CaPt3P (P4/nmm): calculated and measured properties

Superconducting temperature: calculated: r2SCAN, by McMillan's formula 7.5 K; PBEsol + SOC, by McMillan's formula 4.7 K; r2SCAN, by Allen and Dynes formula 8.1 K; PBEsol + SOC 4.4 K; DFT-r2SCAN 7.5 K; PBEsol + SOC, by Allen and Dynes formula 4.9 K | measured: 6.6 K (antiperovskite-based tetragonal)
Band gap: calculated: r2SCAN+rVV10 0.00 eV; DFT-r2SCAN 0.00 eV; DFT-PBEsol 0.00 eV | measured: 0 eV (antiperovskite-based tetragonal, a metal, no gap)